Computed values

We ran HSE on orthorhombic Ba3Be4Si4B4O21 (space group No. 31) and found that its theoretical smallest valence-to-conduction band separation at the same k-point is 8.19 eV.
When triclinic WRe2Te4 (space group No. 2) is calculated with HSE, the theoretical smallest valence-to-conduction band separation at the same k-point is 1.25 eV.
We ran HSE on monoclinic Sc2Ga3O6H(OH) (space group No. 10) and found that its theoretical smallest valence-to-conduction band separation at the same k-point is 4.77 eV and its mass density is 3.48 g/cc.
We ran HSE on orthorhombic Li3Cu3SeS2 (space group No. 63) and found that its theoretical smallest valence-to-conduction band separation at the same k-point is 1.98 eV and its theoretical fundamental gap including spin–orbit effects is 1.97 eV.